DFT results

Si2N2O in Cmc21, F on O's site next to a vacancy of Si, charge -1, spin 1, about C1 symmetry, nucleus: N with 2 Si at 1.69 to 1.71 Å, 3.04 Å from the atom with the most spin by DD-PBE0 on HSE06 geometries → isotropic part of the nitrogen-14 hyperfine tensor 21.5 MHz, axial part b of the ¹⁴N hyperfine interaction (A∥ = a_iso + 2b) 18.3 MHz, ¹⁴N nuclear quadrupole coupling constant 5.10 MHz, spin density integrated over the atom's Voronoi cell 0.807 electrons
β-Si3N4 in P63/m, C on N's site next to P on Si's site, charge +1, spin 1/2, on the N site with 3 Si at a mean 1.73 Å, about Cs symmetry, nucleus: N with 3 Si at 1.73 to 1.75 Å, 2.82 Å from the atom with the most spin, mean of 2 alike by PBEsol on HSE06 geometries → isotropic part of the nitrogen-14 hyperfine tensor 5.87 MHz, axial part b of the ¹⁴N hyperfine interaction (A∥ = a_iso + 2b) 4.72 MHz, ¹⁴N nuclear quadrupole coupling constant -1.53 MHz, spin density integrated over the atom's Voronoi cell 0.089 electrons
wurtzite gallium nitride, Co-for-Ga substitution, charge -1, spin 3/2, about C3v symmetry, nucleus: N with 3 Ga at 1.91 Å and 1 Co at 2.03 Å, 2.03 Å from the atom with the most spin, mean of 4 alike by PBEsol on HSE06 geometries → isotropic part of the nitrogen-14 hyperfine tensor 5.01 MHz, axial part b of the ¹⁴N hyperfine interaction (A∥ = a_iso + 2b) 1.19 MHz, ¹⁴N nuclear quadrupole coupling constant -0.84 MHz, spin density integrated over the atom's Voronoi cell 0.102 electrons
wurtzite aluminum nitride, O-for-N substitution, charge 0, spin 1/2, about Cs symmetry, nucleus: N with 4 Al at 1.87 to 1.89 Å, 1.89 Å from the atom with the most spin, mean of 4 alike by r²SCAN on HSE06 geometries (remark: this charge is never the stable one; in a test radical the isotropic part was over 25% off the all-electron value) → isotropic part of the nitrogen-14 hyperfine tensor 33.4 MHz, axial part b of the ¹⁴N hyperfine interaction (A∥ = a_iso + 2b) 1.84 MHz